Simulation summary

## additional Cl atom in a-Ta50C25N25, strongest binding site per cell, averaged across cells
DFT (r2SCAN) results
remark: a most stable site has a host atom moved to another place, and a lower one may have been missed; a learned potential made the glass
first-neighbour distance of Cl: 2.44 Å
Cl coordination number: 4